Simulation summary

At the HSE06+SOC level, O4Pb3 (Pbam) shows an intrinsic carrier density at 900 K of 6.4e+14 cm^-3.
According to r²SCAN+SOC, Ag2S2SnTe2Zn (Fmm2) (remark: The undoped crystal's own electrons and holes change the coefficient by 10 μV/K or more up to 10²⁰ per cm³ at 300 K, up to 10²⁰ at 600 K and up to 10²⁰ at 900 K, and the second set's often at heavier doping and lower temperature too. Those values hang on the overlap, and on giving electrons and holes the same relaxation time. r2SCAN can close a real gap. HSE06 gives these bands a gap of 0.24 eV) has an intrinsic carrier density at 300 K of 1.4e+19 cm^-3, an intrinsic carrier density at 600 K of 4.3e+19 cm^-3 and an intrinsic carrier density at 900 K of 9.5e+19 cm^-3.
According to r²SCAN+SOC, AgAl3As2Se2 (P-4m2) has an intrinsic carrier density at 900 K of 3.1e+15 cm^-3.
According to r²SCAN+SOC, In2TeSe4 (I4/m) has an intrinsic carrier density at 900 K of 1.2e+16 cm^-3.
According to HSE06+SOC, AsIrP (P21/c) has an intrinsic carrier density at 600 K of 2.3e+14 cm^-3 and an intrinsic carrier density at 900 K of 3.5e+16 cm^-3.
At the HSE06+SOC level, Ga2PSb (I-42d) shows an intrinsic carrier density at 900 K of 5e+15 cm^-3.
At the r²SCAN+SOC level, AuI3Rb (C2/m) (remark: The undoped crystal's own electrons and holes change the coefficient by 10 μV/K or more up to 10¹⁹ per cm³ at 600 K and up to 10²⁰ at 900 K, and the second set's often at heavier doping and lower temperature too. Those values, of which some even have their sign reversed, hang on the gap, and on giving electrons and holes the same relaxation time. r2SCAN usually makes a gap too narrow. HSE06 gives these bands a gap of 0.79 eV) shows an intrinsic carrier density at 300 K of 1.7e+15 cm^-3, an intrinsic carrier density at 600 K of 7.1e+17 cm^-3 and an intrinsic carrier density at 900 K of 7.3e+18 cm^-3.
At the r²SCAN+SOC level, CdPSb (C2) (remark: The undoped crystal's own electrons and holes change the coefficient by 10 μV/K or more up to 10¹⁸ per cm³ at 600 K and up to 10¹⁹ at 900 K, and the second set's often at heavier doping and lower temperature too. Those values hang on the gap, and on giving electrons and holes the same relaxation time. r2SCAN usually makes a gap too narrow. HSE06 gives these bands a gap of 0.69 eV) shows an intrinsic carrier density at 300 K of 8.2e+14 cm^-3, an intrinsic carrier density at 600 K of 2.8e+17 cm^-3 and an intrinsic carrier density at 900 K of 2.9e+18 cm^-3.
At the r²SCAN+SOC level, KPt2Se3 (R-3m) (remark: The undoped crystal's own electrons and holes change the coefficient by 10 μV/K or more up to 10¹⁹ per cm³ at 900 K, and the second set's often at heavier doping and lower temperature too. Those values, of which some even have their sign reversed, hang on the gap, and on giving electrons and holes the same relaxation time. r2SCAN usually makes a gap too narrow. HSE06 gives these bands a gap of 1.44 eV) shows an intrinsic carrier density at 600 K of 2.1e+16 cm^-3 and an intrinsic carrier density at 900 K of 8.2e+17 cm^-3.
According to HSE06+SOC, hexagonal Ge2Sb2Te5 (P-3m1) has an intrinsic carrier density at 300 K of 1.3e+16 cm^-3, an intrinsic carrier density at 600 K of 9.1e+17 cm^-3 and an intrinsic carrier density at 900 K of 6.6e+18 cm^-3.
At the r²SCAN+SOC level, Ag2MgSiTe4 (I-42m) (remark: The undoped crystal's own electrons and holes change the coefficient by 10 μV/K or more up to 10¹⁸ per cm³ at 900 K, and the second set's often at heavier doping and lower temperature too. Those values hang on the gap, and on giving electrons and holes the same relaxation time. r2SCAN usually makes a gap too narrow. HSE06 gives these bands a gap of 1.22 eV) shows an intrinsic carrier density at 600 K of 5.9e+15 cm^-3 and an intrinsic carrier density at 900 K of 2.8e+17 cm^-3.
According to r²SCAN+SOC, Ge3LaTi (P63/mmc) (remark: The undoped crystal's own electrons and holes change the coefficient by 10 μV/K or more up to 10²¹ per cm³ at 300 K, up to 10²¹ at 600 K and up to 10²¹ at 900 K, and the second set's often at heavier doping and lower temperature too. Those values, of which some even have their sign reversed, hang on the overlap, and on giving electrons and holes the same relaxation time. HSE06 gives these bands no gap) has an intrinsic carrier density at 300 K of 1.3e+21 cm^-3, an intrinsic carrier density at 600 K of 1.3e+21 cm^-3 and an intrinsic carrier density at 900 K of 1.4e+21 cm^-3.
According to HSE06+SOC, monoclinic GaTe (C2/m) has an intrinsic carrier density at 900 K of 3.8e+15 cm^-3.
According to HSE06+SOC, PdS2 (C2/m) has an intrinsic carrier density at 600 K of 3.3e+16 cm^-3 and an intrinsic carrier density at 900 K of 1e+18 cm^-3.
At the HSE06+SOC level, Na2AgAs (Cmcm) shows an intrinsic carrier density at 600 K of 4e+14 cm^-3 and an intrinsic carrier density at 900 K of 4.8e+16 cm^-3.
According to r²SCAN+SOC, CaCuAs (P63/mmc) (remark: The undoped crystal's own electrons and holes change the coefficient by 10 μV/K or more up to 10¹⁹ per cm³ at 300 K, up to 10¹⁹ at 600 K and up to 10²⁰ at 900 K, and the second set's often at heavier doping and lower temperature too. Those values hang on the gap, and on giving electrons and holes the same relaxation time. r2SCAN usually makes a gap too narrow. HSE06 gives these bands a gap of 0.48 eV) has an intrinsic carrier density at 300 K of 3.2e+18 cm^-3, an intrinsic carrier density at 600 K of 2.2e+19 cm^-3 and an intrinsic carrier density at 900 K of 5.8e+19 cm^-3.
According to r²SCAN+SOC, TaO2 (Pbca) (remark: The undoped crystal's own electrons and holes change the coefficient by 10 μV/K or more up to 10²¹ per cm³ at 300 K, up to 10²¹ at 600 K and up to 10²¹ at 900 K, and the second set's often at heavier doping and lower temperature too. Those values, of which some even have their sign reversed, hang on the overlap, and on giving electrons and holes the same relaxation time. r2SCAN can close a real gap. HSE06 gives these bands a gap of 0.45 eV) has an intrinsic carrier density at 300 K of 5.3e+19 cm^-3, an intrinsic carrier density at 600 K of 1.6e+20 cm^-3 and an intrinsic carrier density at 900 K of 2.9e+20 cm^-3.
According to HSE06+SOC, Hf2S3Se (P-3m1) has an intrinsic carrier density at 900 K of 1.7e+16 cm^-3.
According to r²SCAN+SOC, AsNdPd (P63/mmc) (remark: The undoped crystal's own electrons and holes change the coefficient by 10 μV/K or more up to 10²⁰ per cm³ at 300 K, up to 10²¹ at 600 K and up to 10²¹ at 900 K, and the second set's often at heavier doping and lower temperature too. Those values, of which some even have their sign reversed, hang on the overlap, and on giving electrons and holes the same relaxation time. r2SCAN can close a real gap. In the DFT code and without spin-orbit coupling, HSE06 gives these bands no gap) has an intrinsic carrier density at 300 K of 6.8e+20 cm^-3, an intrinsic carrier density at 600 K of 7.6e+20 cm^-3 and an intrinsic carrier density at 900 K of 8.8e+20 cm^-3.
According to HSE06+SOC, tsumoite (BiTe) has an intrinsic carrier density at 300 K of 2.6e+19 cm^-3, an intrinsic carrier density at 600 K of 6.4e+19 cm^-3 and an intrinsic carrier density at 900 K of 1.1e+20 cm^-3.
At the HSE06+SOC level, AgPS (Pnma) shows an intrinsic carrier density at 600 K of 1.6e+16 cm^-3 and an intrinsic carrier density at 900 K of 5e+17 cm^-3.
According to r²SCAN+SOC, AlGeSm (I41md) (remark: The undoped crystal's own electrons and holes change the coefficient by 10 μV/K or more up to 10²⁰ per cm³ at 300 K, up to 10²⁰ at 600 K and up to 10²¹ at 900 K, and the second set's often at heavier doping and lower temperature too. Those values, of which some even have their sign reversed, hang on the overlap, and on giving electrons and holes the same relaxation time. r2SCAN can close a real gap. In the DFT code and without spin-orbit coupling, HSE06 gives these bands no gap) has an intrinsic carrier density at 300 K of 4.5e+19 cm^-3, an intrinsic carrier density at 600 K of 1e+20 cm^-3 and an intrinsic carrier density at 900 K of 2e+20 cm^-3.
At the HSE06+SOC level, AuLaSeSrTe2 (Cmcm) shows an intrinsic carrier density at 900 K of 1.6e+16 cm^-3.
At the r²SCAN+SOC level, Al3AsTe3 (Cm) (remark: The undoped crystal's own electrons and holes change the coefficient by 10 μV/K or more up to 10¹⁹ per cm³ at 900 K, and the second set's often at heavier doping and lower temperature too. Those values hang on the gap, and on giving electrons and holes the same relaxation time. r2SCAN usually makes a gap too narrow. HSE06 gives these bands a gap of 1.13 eV) shows an intrinsic carrier density at 600 K of 3.1e+16 cm^-3 and an intrinsic carrier density at 900 K of 8.6e+17 cm^-3.
At the r²SCAN+SOC level, P2Sr2Zn (Cmc21) shows an intrinsic carrier density at 600 K of 4.8e+14 cm^-3 and an intrinsic carrier density at 900 K of 4.6e+16 cm^-3.
According to r²SCAN+SOC, BaMgSi (Pnma) (remark: The undoped crystal's own electrons and holes change the coefficient by 10 μV/K or more up to 10¹⁸ per cm³ at 300 K, up to 10¹⁹ at 600 K and up to 10²⁰ at 900 K, and the second set's often at heavier doping and lower temperature too. Those values hang on the gap, and on giving electrons and holes the same relaxation time. r2SCAN usually makes a gap too narrow. HSE06 gives these bands a gap of 0.37 eV) has an intrinsic carrier density at 300 K of 1.7e+17 cm^-3, an intrinsic carrier density at 600 K of 6.4e+18 cm^-3 and an intrinsic carrier density at 900 K of 2.9e+19 cm^-3.
At the HSE06+SOC level, Bi4STe5 (Cm) shows an intrinsic carrier density at 300 K of 1.9e+18 cm^-3, an intrinsic carrier density at 600 K of 1.2e+19 cm^-3 and an intrinsic carrier density at 900 K of 3.3e+19 cm^-3.
At the r²SCAN+SOC level, ZnSn2O5 (Cmcm) shows an intrinsic carrier density at 900 K of 4.2e+15 cm^-3.
At the HSE06+SOC level, PtSiSb (Pbca) shows an intrinsic carrier density at 300 K of 9.9e+15 cm^-3, an intrinsic carrier density at 600 K of 1.6e+18 cm^-3 and an intrinsic carrier density at 900 K of 1.2e+19 cm^-3.
At the r²SCAN+SOC level, DyTe2Tl (R-3m) (remark: The undoped crystal's own electrons and holes change the coefficient by 10 μV/K or more up to 10¹⁸ per cm³ at 900 K, and the second set's often at heavier doping and lower temperature too. Those values hang on the gap, and on giving electrons and holes the same relaxation time. r2SCAN usually makes a gap too narrow. In the DFT code and without spin-orbit coupling, HSE06 gives these bands a gap of 0.95 eV) shows an intrinsic carrier density at 600 K of 8.7e+16 cm^-3 and an intrinsic carrier density at 900 K of 1.3e+18 cm^-3.
At the HSE06+SOC level, GeTe4Ti (Cmc21) shows an intrinsic carrier density at 300 K of 1.3e+14 cm^-3, an intrinsic carrier density at 600 K of 1.8e+17 cm^-3 and an intrinsic carrier density at 900 K of 3.1e+18 cm^-3.
According to HSE06+SOC, Ba2P2Si (P21/c) has an intrinsic carrier density at 600 K of 2.2e+16 cm^-3 and an intrinsic carrier density at 900 K of 6.6e+17 cm^-3.